First-principles data

r2SCAN+rVV10 run on ZrPa₂Se₆ (C2/m) finished: first-neighbor distance r(Zr–Se) = 2.69 Å, first-neighbor distance r(Pa–Se) = 2.83 Å
DFT (r2SCAN) run on Sc3InAl (Cmcm) finished: first-neighbor distance r(Sc–Al) = 3.06 Å, first-neighbor distance r(Sc–In) = 3.06 Å
DFT (r2SCAN) run on Co₂SbTe (P-6m2) finished: nearest-neighbour spacing d(Co–Co) = 2.45 Å, first-neighbor distance r(Co–Sb) = 2.66 Å, first-neighbor distance r(Co–Te) = 2.69 Å
DFT (r2SCAN) run on BaSrPd2Zn2 (P-3m1) finished: first-neighbor distance r(Pd–Zn) = 2.56 Å, first-neighbor distance r(Sr–Zn) = 3.30 Å, first-neighbor distance r(Ba–Pd) = 3.47 Å
DFT (r2SCAN) run on Sn₃Rh₅ (Cmmm) finished: first-neighbor distance r(Rh–Sn) = 2.61 Å
DFT (r2SCAN) run on Sn₂Al₄Y₃ (C2/m) finished: nearest-neighbour spacing d(Al–Al) = 2.46 Å, first-neighbor distance r(Al–Sn) = 2.62 Å, first-neighbor distance r(Y–Al) = 3.16 Å
DFT (r2SCAN) run on Ga₄Pd₄La₃ (Immm) finished: first-neighbor distance r(Pd–Ga) = 2.62 Å, first-neighbor distance r(La–Pd) = 3.04 Å
DFT (r2SCAN) run on Mg5TiPt6 (Immm) finished: first-neighbor distance r(Ti–Pt) = 2.67 Å, first-neighbor distance r(Mg–Pt) = 2.71 Å
r2SCAN+rVV10 run on GaRhCa₂ (R3m) finished: first-neighbor distance r(Rh–Ga) = 2.43 Å, first-neighbor distance r(Ca–Rh) = 3.09 Å, first-neighbor distance r(Ca–Ga) = 3.10 Å
DFT (r2SCAN) run on Sn₂Ni₃CuS₈ (Imm2) finished: first-neighbor distance r(Ni–S) = 2.26 Å, first-neighbor distance r(Cu–S) = 2.28 Å, first-neighbor distance r(Sn–S) = 2.51 Å
DFT (r2SCAN) run on PaBaPO₂ (P4mm) finished: first-neighbor distance r(Pa–O) = 2.21 Å, first-neighbor distance r(Pa–P) = 2.71 Å, first-neighbor distance r(Ba–O) = 2.95 Å
DFT (r2SCAN) run on ZnPt₂PdMg₂Sc₂ (P-4m2) finished: first-neighbor distance r(Sc–Pd) = 2.78 Å, first-neighbor distance r(Sc–Pt) = 2.78 Å, first-neighbor distance r(Mg–Pd) = 2.79 Å, first-neighbor distance r(Mg–Pt) = 2.79 Å, first-neighbor distance r(Mg–Zn) = 2.80 Å
r2SCAN+rVV10 run on AcCdBiO (P4/nmm) finished: first-neighbor distance r(Ac–O) = 2.52 Å, first-neighbor distance r(Cd–Bi) = 2.97 Å
DFT (r2SCAN) run on Au₂AgPdLa₄ (R-3m) finished: first-neighbor distance r(La–Pd) = 3.12 Å, first-neighbor distance r(La–Au) = 3.16 Å, first-neighbor distance r(La–Ag) = 3.30 Å
DFT (r2SCAN) run on PbAgCs₂F₆ (Fm-3m) finished: first-neighbor distance r(Ag–F) = 2.30 Å, first-neighbor distance r(Pb–F) = 2.31 Å, first-neighbor distance r(Cs–F) = 3.26 Å
DFT (r2SCAN) run on Zn₂PdRh (Fm-3m) finished: first-neighbor distance r(Pd–Zn) = 2.60 Å, first-neighbor distance r(Rh–Zn) = 2.60 Å